Relaxed structures from a DFT study of the reaction GaCH3(g) + H* → GaH(CH3)* (insertion in a surface bond) at a surface Ge atom on H-covered Ge(001)-2×1

They can include metastable forms and reference structures, such as a clean host or a free molecule. Learned potentials proposed many of the starting structures, and made any amorphous part.

A slab (CGaGe112H51), relaxed in r2SCAN+rVV10 with the first 64 atoms held:
165
Lattice="16.001 0 0 0 16.001 0 0 0 27.5" pbc="T T F"
H 2 0.829 6
H 6 0.829 6
H 10.001 0.829 6
H 14.001 0.829 6
H 2 3.171 6
H 6 3.171 6
H 10.001 3.171 6
H 14.001 3.171 6
H 2 4.829 6
H 6 4.829 6
H 10.001 4.829 6
H 14.001 4.829 6
H 2 7.171 6
H 6 7.171 6
H 10.001 7.171 6
H 14.001 7.171 6
H 2 8.83 6
H 6 8.83 6
H 10.001 8.83 6
H 14.001 8.83 6
H 2 11.172 6
H 6 11.172 6
H 10.001 11.172 6
H 14.001 11.172 6
H 2 12.83 6
H 6 12.83 6
H 10.001 12.83 6
H 14.001 12.83 6
H 2 15.172 6
H 6 15.172 6
H 10.001 15.172 6
H 14.001 15.172 6
Ge 2 2 7
Ge 6 2 7
Ge 10.001 2 7
Ge 14.001 2 7
Ge 2 6 7
Ge 6 6 7
Ge 10.001 6 7
Ge 14.001 6 7
Ge 2 10.001 7
Ge 6 10.001 7
Ge 10.001 10.001 7
Ge 14.001 10.001 7
Ge 2 14.001 7
Ge 6 14.001 7
Ge 10.001 14.001 7
Ge 14.001 14.001 7
Ge 0 2 8.414
Ge 4 2 8.414
Ge 8.001 2 8.414
Ge 12.001 2 8.414
Ge 0 6 8.414
Ge 4 6 8.414
Ge 8.001 6 8.414
Ge 12.001 6 8.414
Ge 0 10.001 8.414
Ge 4 10.001 8.414
Ge 8.001 10.001 8.414
Ge 12.001 10.001 8.414
Ge 0 14.001 8.414
Ge 4 14.001 8.414
Ge 8.001 14.001 8.414
Ge 12.001 14.001 8.414
Ge 4.034 0 9.824
Ge 7.967 0 9.824
Ge 12.03 -0.001 9.819
Ge 15.971 -0.001 9.819
Ge 4.034 4.001 9.826
Ge 7.966 4.001 9.826
Ge 12.027 4 9.819
Ge 15.973 4 9.819
Ge 4.035 7.999 9.83
Ge 7.965 7.999 9.829
Ge 12.03 8 9.822
Ge 15.971 8 9.822
Ge 4.035 12 9.825
Ge 7.966 12 9.825
Ge 12.031 12.003 9.816
Ge 15.972 12.004 9.816
Ge 2 -0.001 11.147
Ge 10 -0.001 11.147
Ge 1.999 12.003 11.144
Ge 10.002 12.003 11.144
Ge 2.002 4.002 11.153
Ge 9.997 4.002 11.153
Ge 2.001 8.007 11.153
Ge 9.999 8.007 11.153
Ge 6 4 11.332
Ge 14 3.992 11.303
Ge 6 8.001 11.343
Ge 14.001 8.004 11.314
Ge 6 11.985 11.333
Ge 14.002 12.008 11.303
Ge 6 15.998 11.328
Ge 14.001 15.996 11.309
Ge 1.998 1.998 12.51
Ge 10.002 1.998 12.51
Ge 1.985 6.006 12.518
Ge 10.015 6.006 12.518
Ge 1.992 10.009 12.513
Ge 10.008 10.009 12.513
Ge 1.999 14 12.511
Ge 10.001 14 12.51
Ge 6 1.999 12.793
Ge 14 1.992 12.764
Ge 6 6 12.814
Ge 14 5.988 12.753
Ge 6 9.991 12.817
Ge 14.001 10.017 12.759
Ge 6 13.993 12.786
Ge 14 14 12.773
Ge 0.107 1.991 14.058
Ge 3.873 1.997 14.076
Ge 8.126 1.996 14.076
Ge 11.892 1.99 14.059
Ge 0.091 5.996 14.062
Ge 3.86 5.985 14.103
Ge 8.14 5.985 14.105
Ge 11.908 5.996 14.063
Ge 0.099 10.008 14.057
Ge 3.868 10.008 14.081
Ge 8.132 10.009 14.079
Ge 11.901 10.007 14.057
Ge 0.113 14 14.065
Ge 3.878 13.999 14.074
Ge 8.122 13.998 14.074
Ge 11.886 13.999 14.064
Ge 0.713 3.992 15.321
Ge 3.201 3.979 15.347
Ge 8.798 3.978 15.348
Ge 11.286 3.992 15.322
Ge 0.68 8.002 15.321
Ge 3.193 8.022 15.331
Ge 8.805 8.025 15.33
Ge 11.317 8.002 15.321
Ge 0.736 12 15.33
Ge 3.23 12.006 15.341
Ge 8.77 12.005 15.34
Ge 11.264 12 15.329
Ge 0.743 15.999 15.329
Ge 3.238 15.998 15.335
Ge 8.761 15.997 15.334
Ge 11.257 15.998 15.328
Ga 6.001 7.368 15.913
H 0.202 0 16.769
H 3.771 -0.001 16.779
H 11.797 0 16.768
H 0.17 3.99 16.761
H 3.704 3.959 16.798
H 8.295 3.956 16.799
H 11.829 3.991 16.761
H 0.114 8.003 16.753
H 3.636 8.01 16.815
H 8.362 8.015 16.814
H 11.885 8.006 16.752
H 0.192 12.001 16.77
H 3.764 12.009 16.784
H 8.237 12.007 16.783
H 11.807 12.003 16.769
H 8.229 15.998 16.778
H 5.987 4.908 16.863
C 6.005 5.906 17.307
H 6.902 5.985 17.925
H 5.127 6.004 17.951

A slab (CGaGe112H51), relaxed in r2SCAN+rVV10 with the first 64 atoms held:
165
Lattice="16.001 0 0 0 16.001 0 0 0 27.5" pbc="T T F"
H 2 0.829 6
H 6 0.829 6
H 10.001 0.829 6
H 14.001 0.829 6
H 2 3.171 6
H 6 3.171 6
H 10.001 3.171 6
H 14.001 3.171 6
H 2 4.829 6
H 6 4.829 6
H 10.001 4.829 6
H 14.001 4.829 6
H 2 7.171 6
H 6 7.171 6
H 10.001 7.171 6
H 14.001 7.171 6
H 2 8.83 6
H 6 8.83 6
H 10.001 8.83 6
H 14.001 8.83 6
H 2 11.172 6
H 6 11.172 6
H 10.001 11.172 6
H 14.001 11.172 6
H 2 12.83 6
H 6 12.83 6
H 10.001 12.83 6
H 14.001 12.83 6
H 2 15.172 6
H 6 15.172 6
H 10.001 15.172 6
H 14.001 15.172 6
Ge 2 2 7
Ge 6 2 7
Ge 10.001 2 7
Ge 14.001 2 7
Ge 2 6 7
Ge 6 6 7
Ge 10.001 6 7
Ge 14.001 6 7
Ge 2 10.001 7
Ge 6 10.001 7
Ge 10.001 10.001 7
Ge 14.001 10.001 7
Ge 2 14.001 7
Ge 6 14.001 7
Ge 10.001 14.001 7
Ge 14.001 14.001 7
Ge 0 2 8.414
Ge 4 2 8.414
Ge 8.001 2 8.414
Ge 12.001 2 8.414
Ge 0 6 8.414
Ge 4 6 8.414
Ge 8.001 6 8.414
Ge 12.001 6 8.414
Ge 0 10.001 8.414
Ge 4 10.001 8.414
Ge 8.001 10.001 8.414
Ge 12.001 10.001 8.414
Ge 0 14.001 8.414
Ge 4 14.001 8.414
Ge 8.001 14.001 8.414
Ge 12.001 14.001 8.414
Ge 4.032 -0.001 9.823
Ge 7.969 0 9.823
Ge 12.033 0 9.822
Ge 15.971 0 9.822
Ge 4.031 4 9.823
Ge 7.968 4.001 9.823
Ge 12.031 4 9.822
Ge 15.97 4 9.822
Ge 4.023 7.998 9.818
Ge 7.976 7.998 9.819
Ge 12.028 8.003 9.827
Ge 15.973 8.003 9.826
Ge 4.023 12.003 9.818
Ge 7.976 12.004 9.819
Ge 12.028 11.999 9.826
Ge 15.974 11.998 9.826
Ge 2.001 -0.001 11.151
Ge 10.001 0 11.15
Ge 1.999 4.002 11.152
Ge 10 4.002 11.151
Ge 2.002 8.014 11.162
Ge 9.997 8.013 11.162
Ge 2.002 11.987 11.161
Ge 9.998 11.988 11.161
Ge 6 -0.002 11.322
Ge 14.002 0 11.319
Ge 5.999 4.002 11.323
Ge 14 3.999 11.319
Ge 6 8 11.296
Ge 14.001 8.003 11.32
Ge 5.999 12.001 11.296
Ge 14.001 11.997 11.32
Ge 2 2 12.513
Ge 10.001 2 12.513
Ge 1.998 6.005 12.513
Ge 10.001 6.004 12.513
Ge 1.999 13.997 12.511
Ge 10.002 13.998 12.511
Ge 2.055 10.001 12.553
Ge 9.95 10.001 12.551
Ge 6 10 12.742
Ge 6 2 12.783
Ge 14.001 2 12.783
Ge 5.999 6.01 12.778
Ge 14 5.999 12.78
Ge 14.002 10 12.786
Ge 6 13.991 12.776
Ge 14.002 14.001 12.779
Ge 0.118 1.999 14.074
Ge 3.882 2 14.074
Ge 8.118 2.001 14.072
Ge 11.883 2 14.073
Ge 0.114 5.998 14.072
Ge 3.881 5.997 14.072
Ge 8.117 5.997 14.07
Ge 11.884 5.999 14.073
Ge 0.131 9.999 14.062
Ge 11.873 9.999 14.062
Ge 0.117 14.002 14.072
Ge 3.882 14.004 14.07
Ge 8.118 14.007 14.068
Ge 11.886 14.004 14.071
Ge 3.969 9.997 14.169
Ge 8.034 10 14.164
Ge 0.752 -0.001 15.335
Ge 3.247 0 15.335
Ge 8.754 0.003 15.334
Ge 11.249 0.001 15.335
Ge 0.752 3.999 15.335
Ge 3.247 3.999 15.334
Ge 8.753 4 15.335
Ge 11.248 4 15.336
Ge 0.731 7.999 15.339
Ge 11.268 8.001 15.34
Ge 0.732 11.999 15.337
Ge 8.777 12.024 15.349
Ge 11.273 12 15.336
Ge 3.228 7.982 15.353
Ge 8.771 7.982 15.35
Ge 3.229 12.02 15.352
Ga 6.044 10.059 16.36
H 11.783 0 16.778
H 0.218 3.998 16.778
H 3.784 4.002 16.777
H 8.215 4.001 16.776
H 11.782 4.001 16.779
H 0.195 7.998 16.781
H 3.767 7.955 16.803
H 8.229 7.953 16.799
H 11.801 8.002 16.783
H 0.201 12.002 16.781
H 11.8 12.004 16.781
H 3.758 12.056 16.805
H 8.245 12.06 16.801
H 0.217 15.999 16.777
H 3.785 15.995 16.776
H 8.216 15.998 16.776
C 6.139 10.245 18.348
H 5.968 11.287 18.629
H 7.122 9.941 18.715
H 5.376 9.625 18.826

A slab (CGaGe112H51), relaxed in r2SCAN+rVV10 with the first 64 atoms held:
165
Lattice="16.001 0 0 0 16.001 0 0 0 27.5" pbc="T T F"
H 2 0.829 6
H 6 0.829 6
H 10.001 0.829 6
H 14.001 0.829 6
H 2 3.171 6
H 6 3.171 6
H 10.001 3.171 6
H 14.001 3.171 6
H 2 4.829 6
H 6 4.829 6
H 10.001 4.829 6
H 14.001 4.829 6
H 2 7.171 6
H 6 7.171 6
H 10.001 7.171 6
H 14.001 7.171 6
H 2 8.83 6
H 6 8.83 6
H 10.001 8.83 6
H 14.001 8.83 6
H 2 11.172 6
H 6 11.172 6
H 10.001 11.172 6
H 14.001 11.172 6
H 2 12.83 6
H 6 12.83 6
H 10.001 12.83 6
H 14.001 12.83 6
H 2 15.172 6
H 6 15.172 6
H 10.001 15.172 6
H 14.001 15.172 6
Ge 2 2 7
Ge 6 2 7
Ge 10.001 2 7
Ge 14.001 2 7
Ge 2 6 7
Ge 6 6 7
Ge 10.001 6 7
Ge 14.001 6 7
Ge 2 10.001 7
Ge 6 10.001 7
Ge 10.001 10.001 7
Ge 14.001 10.001 7
Ge 2 14.001 7
Ge 6 14.001 7
Ge 10.001 14.001 7
Ge 14.001 14.001 7
Ge 0 2 8.414
Ge 4 2 8.414
Ge 8.001 2 8.414
Ge 12.001 2 8.414
Ge 0 6 8.414
Ge 4 6 8.414
Ge 8.001 6 8.414
Ge 12.001 6 8.414
Ge 0 10.001 8.414
Ge 4 10.001 8.414
Ge 8.001 10.001 8.414
Ge 12.001 10.001 8.414
Ge 0 14.001 8.414
Ge 4 14.001 8.414
Ge 8.001 14.001 8.414
Ge 12.001 14.001 8.414
Ge 4.031 0 9.821
Ge 7.969 0 9.821
Ge 12.032 0 9.822
Ge 15.97 0.001 9.822
Ge 4.029 3.999 9.82
Ge 7.968 4 9.82
Ge 12.033 4 9.82
Ge 15.971 3.999 9.82
Ge 4.033 8.001 9.824
Ge 7.972 8.002 9.826
Ge 12.029 8.002 9.826
Ge 15.969 8.001 9.824
Ge 4.032 12 9.823
Ge 7.97 12 9.823
Ge 12.031 12 9.823
Ge 15.969 12 9.823
Ge 2 0 11.148
Ge 2 3.999 11.148
Ge 10.001 3.998 11.142
Ge 2 8.001 11.149
Ge 2 12.001 11.148
Ge 10.001 15.998 11.146
Ge 10.001 8.007 11.162
Ge 10.001 12.004 11.152
Ge 5.999 -0.001 11.318
Ge 14.002 -0.001 11.318
Ge 5.997 3.996 11.315
Ge 14.003 3.996 11.316
Ge 6.003 8.002 11.323
Ge 13.999 8.001 11.323
Ge 6.001 12.004 11.321
Ge 14 12.003 11.321
Ge 2 1.999 12.511
Ge 10.001 1.999 12.507
Ge 2 6 12.511
Ge 10.001 5.994 12.51
Ge 2 10.001 12.512
Ge 10.001 10.01 12.532
Ge 2 14.001 12.511
Ge 10.001 14.003 12.513
Ge 6 1.999 12.781
Ge 14.001 1.999 12.781
Ge 5.994 5.995 12.775
Ge 14.006 5.995 12.776
Ge 6.002 10.004 12.786
Ge 14 10.004 12.787
Ge 6.004 14.004 12.782
Ge 13.997 14.004 12.782
Ge 0.118 1.999 14.07
Ge 3.882 1.999 14.07
Ge 8.12 1.993 14.068
Ge 11.881 1.994 14.068
Ge 0.119 5.999 14.071
Ge 3.881 5.998 14.07
Ge 8.111 5.975 14.063
Ge 11.888 5.977 14.065
Ge 0.119 10.002 14.072
Ge 3.882 10.002 14.072
Ge 8.114 10.026 14.094
Ge 11.887 10.025 14.095
Ge 0.117 14.002 14.068
Ge 3.884 14.001 14.068
Ge 8.119 13.993 14.073
Ge 11.882 13.994 14.073
Ge 0.753 -0.001 15.331
Ge 3.248 -0.001 15.331
Ge 0.752 3.999 15.332
Ge 3.248 3.999 15.332
Ge 8.753 3.987 15.335
Ge 11.246 3.988 15.336
Ge 0.752 8 15.331
Ge 3.248 8 15.33
Ge 8.746 7.997 15.308
Ge 11.253 7.998 15.312
Ge 0.753 12.003 15.331
Ge 3.248 12.003 15.331
Ge 8.753 15.995 15.327
Ge 11.248 15.996 15.328
Ge 8.755 12.013 15.375
Ge 11.246 12.014 15.375
H 3.784 0 16.773
H 8.217 0 16.77
H 11.784 0.001 16.77
H 0.217 4 16.774
H 3.784 4.001 16.774
H 8.21 3.994 16.775
H 11.788 3.995 16.775
H 8.221 7.944 16.772
H 11.776 7.936 16.775
H 0.218 7.998 16.774
H 3.783 7.999 16.773
H 0.218 12.002 16.774
H 3.783 12.004 16.774
H 8.178 12.054 16.797
H 11.823 12.057 16.796
H 0.217 15.999 16.773
Ga 9.992 9.298 17.759
H 9.994 6.846 18.794
C 9.998 7.865 19.187
H 9.118 7.991 19.824
H 10.886 7.988 19.813
